When gaseous tfac (name: the neutral radical of the trifluoroacetylacetonato ligand) is calculated with binary-encounter-Bethe (BEB) theory on G0W0 levels//ωB97X-D3(BJ) (remark: not checked against measurements), the total electron impact ionisation cross-section at 12 eV is 0.147 Å², the total electron impact ionisation cross-section at 15 eV is 0.771 Å², the total electron impact ionisation cross-section at 20 eV is 3.17 Å², the total electron impact ionisation cross-section at 30 eV is 8.11 Å², the total electron impact ionisation cross-section at 50 eV is 13.3 Å² and the total electron impact ionisation cross-section at 70 eV is 15.3 Å².
We ran binary-encounter-Bethe (BEB) theory on G0W0 levels//ωB97X-D3(BJ) on gaseous GaHBr2 (name: dibromohydridogallium) (remark: not checked against measurements) and found that its total electron impact ionisation cross-section at 12 eV is 0.464 Å², its total electron impact ionisation cross-section at 15 eV is 2.47 Å², its total electron impact ionisation cross-section at 20 eV is 5.49 Å², its total electron impact ionisation cross-section at 30 eV is 9.00 Å², its total electron impact ionisation cross-section at 50 eV is 11.4 Å² and its total electron impact ionisation cross-section at 70 eV is 11.6 Å².
We ran binary-encounter-Bethe (BEB) theory on G0W0 levels//ωB97X-D3(BJ) on gaseous Hf(OH)4 (name: tetrahydroxohafnium) (remark: not checked against measurements) and found that its total electron impact ionisation cross-section at 12 eV is 0.153 Å², its total electron impact ionisation cross-section at 15 eV is 1.60 Å², its total electron impact ionisation cross-section at 20 eV is 4.18 Å², its total electron impact ionisation cross-section at 30 eV is 7.88 Å², its total electron impact ionisation cross-section at 50 eV is 11.4 Å² and its total electron impact ionisation cross-section at 70 eV is 12.6 Å².
When gaseous SnCl3(NH2) (name: amidotrichlorotin) is calculated with binary-encounter-Bethe (BEB) theory on G0W0 levels//ωB97X-D3(BJ) (remark: not checked against measurements), the total electron impact ionisation cross-section at 12 eV is 0.0936 Å², the total electron impact ionisation cross-section at 15 eV is 2.08 Å², the total electron impact ionisation cross-section at 20 eV is 6.05 Å², the total electron impact ionisation cross-section at 30 eV is 11.3 Å², the total electron impact ionisation cross-section at 50 eV is 15.4 Å² and the total electron impact ionisation cross-section at 70 eV is 16.1 Å².
When gaseous AcOMe (name: methyl acetate) is calculated with binary-encounter-Bethe (BEB) theory on G0W0 levels//ωB97X-D3(BJ) (remark: not checked against measurements), the total electron impact ionisation cross-section at 12 eV is 0.116 Å², the total electron impact ionisation cross-section at 15 eV is 0.725 Å², the total electron impact ionisation cross-section at 20 eV is 2.80 Å², the total electron impact ionisation cross-section at 30 eV is 6.33 Å², the total electron impact ionisation cross-section at 50 eV is 9.64 Å² and the total electron impact ionisation cross-section at 70 eV is 10.6 Å².
We ran binary-encounter-Bethe (BEB) theory on G0W0 levels//ωB97X-D3(BJ) on gaseous GeOCl (name: chlorooxogermanium) (remark: not checked against measurements) and found that its total electron impact ionisation cross-section at 12 eV is 0.128 Å², its total electron impact ionisation cross-section at 15 eV is 1.14 Å², its total electron impact ionisation cross-section at 20 eV is 3.07 Å², its total electron impact ionisation cross-section at 30 eV is 5.66 Å², its total electron impact ionisation cross-section at 50 eV is 7.75 Å² and its total electron impact ionisation cross-section at 70 eV is 8.16 Å².
We ran binary-encounter-Bethe (BEB) theory on G0W0 levels//ωB97X-D3(BJ) on gaseous MgFCl (name: chlorofluoromagnesium) (remark: not checked against measurements) and found that its total electron impact ionisation cross-section at 12 eV is 0.0155 Å², its total electron impact ionisation cross-section at 15 eV is 0.894 Å², its total electron impact ionisation cross-section at 20 eV is 2.63 Å², its total electron impact ionisation cross-section at 30 eV is 4.85 Å², its total electron impact ionisation cross-section at 50 eV is 6.62 Å² and its total electron impact ionisation cross-section at 70 eV is 6.98 Å².
When gaseous ZnCl(O2CH) (name: chloro(formato)zinc) is calculated with binary-encounter-Bethe (BEB) theory on Hartree-Fock orbitals with an ωB97M-V threshold (remark: not checked against measurements), the total electron impact ionisation cross-section at 12 eV is 0.0618 Å² and the total electron impact ionisation cross-section at 15 eV is 0.869 Å².
We ran binary-encounter-Bethe (BEB) theory on G0W0 levels//ωB97X-D3(BJ) on gaseous AsFCl2 (name: dichlorofluoroarsine) (remark: not checked against measurements) and found that its total electron impact ionisation cross-section at 12 eV is 0.0696 Å², its total electron impact ionisation cross-section at 15 eV is 1.23 Å², its total electron impact ionisation cross-section at 20 eV is 3.69 Å², its total electron impact ionisation cross-section at 30 eV is 7.25 Å², its total electron impact ionisation cross-section at 50 eV is 10.3 Å² and its total electron impact ionisation cross-section at 70 eV is 10.9 Å².
When gaseous InCl3 (name: indium trichloride) is calculated with binary-encounter-Bethe (BEB) theory on Hartree-Fock orbitals with an ωB97M-V threshold (remark: not checked against measurements), the total electron impact ionisation cross-section at 12 eV is 0.0175 Å².
When gaseous BMe2(SiCl3) (name: dimethyl(trichlorosilyl)borane) is calculated with binary-encounter-Bethe (BEB) theory on G0W0 levels//ωB97X-D3(BJ) (remark: not checked against measurements), the total electron impact ionisation cross-section at 12 eV is 0.269 Å², the total electron impact ionisation cross-section at 15 eV is 2.54 Å², the total electron impact ionisation cross-section at 20 eV is 7.87 Å², the total electron impact ionisation cross-section at 30 eV is 15.1 Å², the total electron impact ionisation cross-section at 50 eV is 20.5 Å² and the total electron impact ionisation cross-section at 70 eV is 21.4 Å².
When gaseous Ti(OH)4 (name: tetrahydroxotitanium) is calculated with binary-encounter-Bethe (BEB) theory on G0W0 levels//ωB97X-D3(BJ) (remark: not checked against measurements), the total electron impact ionisation cross-section at 12 eV is 0.0701 Å², the total electron impact ionisation cross-section at 15 eV is 1.24 Å², the total electron impact ionisation cross-section at 20 eV is 3.61 Å², the total electron impact ionisation cross-section at 30 eV is 7.10 Å², the total electron impact ionisation cross-section at 50 eV is 10.5 Å² and the total electron impact ionisation cross-section at 70 eV is 11.7 Å².
We ran binary-encounter-Bethe (BEB) theory on G0W0 levels//ωB97X-D3(BJ) on gaseous NbCl5(OH2) (name: aquapentachloroniobium) (remark: not checked against measurements) and found that its total electron impact ionisation cross-section at 12 eV is 0.431 Å², its total electron impact ionisation cross-section at 15 eV is 3.59 Å², its total electron impact ionisation cross-section at 20 eV is 9.56 Å², its total electron impact ionisation cross-section at 30 eV is 17.3 Å², its total electron impact ionisation cross-section at 50 eV is 23.3 Å² and its total electron impact ionisation cross-section at 70 eV is 24.3 Å².